formula & case & functional & remark & result \\
\hline
Co(cyclo[C(CHCH$_3$)CHCHCHCH])* → Co* + cyclo[C(CHCH$_3$)CHCHCHCH]* on Si-terminated CoSi$_2$(111) & - & RPBE//rev-vdW-DF2 & the program warned about an electronic state & reaction barrier measured from the adsorbed reactant 1.42 eV \\
CCO(ads) → C2(ads) + O(ads) on the Ir(211) surface & - & r²SCAN+rVV10//rev-vdW-DF2 & the same calculation in rev-vdW-DF2 missed its lab check & reaction barrier measured from the adsorbed reactant 1.73 eV \\
CHNH* → CH* + NH* on Ru(0001) & - & rev-vdW-DF2 & this method missed its lab check & reaction barrier measured from the adsorbed reactant 0.85 eV \\
the reaction Al(CH3)2ClI* → Al(CH3)2Cl* + I* on Al-terminated Al3Ta(110) & - & r²SCAN+rVV10//rev-vdW-DF2 & the same calculation in rev-vdW-DF2 missed its lab check; an earlier saddle may be higher; only an estimate, as no saddle converged & reaction barrier measured from the adsorbed reactant 0.02 eV \\
CH$_3$CH$_2$CH$_2$CH$_2$(ads) → CH$_3$CH$_2$CH$_2$CH(ads) + H(ads) on the Rh(111) surface & - & optB88-vdW//rev-vdW-DF2 & the same calculation in rev-vdW-DF2 missed its lab check & reaction barrier measured from the adsorbed reactant 0.46 eV \\
surface reaction CNH$_2$(ads) → CNH(ads) + H(ads) on the Mo/N-terminated (001) plane of β-Mo$_2$N & - & RPBE//rev-vdW-DF2 & - & reaction barrier measured from the adsorbed reactant 1.29 eV \\
the reaction MoO2Cl2* → MoO2Cl* + Cl* on Mo(321) precovered with 10.8 H per nm² & 1.11 nm² cell & optB88-vdW//rev-vdW-DF2 & the same calculation in rev-vdW-DF2 missed its lab check on clean surfaces' barriers; a pose with a barely broken bond is lower; an adsorbed state may be short-lived; it may split as it lands; the layer rearranges into a higher form than its reference, and a lower one may exist; the top lies below the separated reactants or products & reaction barrier measured from the adsorbed reactant -0.01 eV \\
CH$_3$N(CH$_3$)CH$_2$CHN(CH)CH$_3$* → CH$_3$N(CH$_3$)CH$_2$CHN(C)CH$_3$* + H* on Al/Co-terminated CoAl(110) & - & r²SCAN+rVV10//rev-vdW-DF2 & the same calculation in rev-vdW-DF2 missed its lab check; the slab's lower magnetic state isn't used & reaction barrier measured from the adsorbed reactant 0.46 eV \\
the reaction CH2CCH2* → CH2CCH* + H* on Al-terminated RuAl(100) & - & RPBE//rev-vdW-DF2 & - & reaction barrier measured from the adsorbed reactant 1.41 eV; E$_{TS}$ − E(gas-phase reactant) 0.28 eV \\
the reaction AlH3(N(CH3)3)* → AlH3* + N(CH3)3* on Al-terminated θ-CuAl2(001) precovered with 2.2 acac per nm² & 1.83 nm² cell, acac: acetylacetonate & rev-vdW-DF2 & this method missed its lab check on clean surfaces' barriers; the surface itself rearranges; the layer rearranges into a higher form than its reference, and a lower one may exist; the layer has a lower arrangement that the search missed; only an estimate, as no saddle converged & reaction barrier measured from the adsorbed reactant 1.02 eV \\
MoO$_2$Br(a) → MoOBr(a) + O(a) on the Si-terminated (112) face of the tetragonal polymorph of MoSi$_2$ & - & rev-vdW-DF2 & this method missed its lab check; the surface itself rearranges & reaction barrier measured from the adsorbed reactant 1.00 eV \\
the reaction SiBrCl2* → SiBrCl* + Cl* on Si-terminated C54-TiSi2(111) & - & r²SCAN+rVV10//rev-vdW-DF2 & the same calculation in rev-vdW-DF2 missed its lab check & reaction barrier measured from the adsorbed reactant 0.23 eV \\
reaction Co(iPr-amd)2* → Co(iPr-amd)* + iPr-amd* on Co/Si-terminated CoSi(100) & iPr-amd: N,N'-diisopropylacetamidinate & rev-vdW-DF2 & this method missed its lab check; close to its periodic image, so may depend on the cell's size; the barrier may be far too high, as the path may not begin at the reactant's lowest pose; only an estimate, as no saddle converged & reaction barrier measured from the adsorbed reactant 1.44 eV \\
reaction Ta((CH3)3CN)(CH3NCH2)(N(CH3)2)2* → Ta((CH3)3CN)(N(CH3)2)2* + CH3NCH2* on N-terminated ε-TaN(10-11) & - & optB88-vdW//rev-vdW-DF2 & the same calculation in rev-vdW-DF2 missed its lab check & reaction barrier measured from the adsorbed reactant 0.26 eV \\
SiFI_ads → SiI_ads + F_ads on silicon-terminated NbSi$_2$(10-12) & - & RPBE//rev-vdW-DF2 & the surface itself rearranges & reaction barrier measured from the adsorbed reactant 0.45 eV \\
CHC(CF)O(ads) → CHC(C)O(ads) + F(ads) on the Cu(111) surface & - & optB88-vdW//rev-vdW-DF2 & the same calculation in rev-vdW-DF2 missed its lab check & reaction barrier measured from the adsorbed reactant 0.89 eV \\
the reaction Rh(acac)(CO)* → Rh(CO)* + acac* on Si-terminated MnP-type RhSi(011) (axes b < a < c) & acac: acetylacetonate & rev-vdW-DF2 & this method missed its lab check & reaction barrier measured from the adsorbed reactant 1.03 eV \\
reaction dmap* → CH3N(CH2)CH2CH(CH3)O* + H* on Ni-terminated δ-Ni2Si(100) (axes b < a < c) & dmap: 1-dimethylamino-2-propoxide & rev-vdW-DF2 & this method missed its lab check & reaction barrier measured from the adsorbed reactant 1.04 eV \\
Ti(NH$_3$)Cl* → Ti(NH$_3$)* + Cl* on N/Ti-terminated TiN(100) & - & optB88-vdW//rev-vdW-DF2 & the same calculation in rev-vdW-DF2 missed its lab check; the top lies below the separated reactants or products & reaction barrier measured from the adsorbed reactant 0.83 eV \\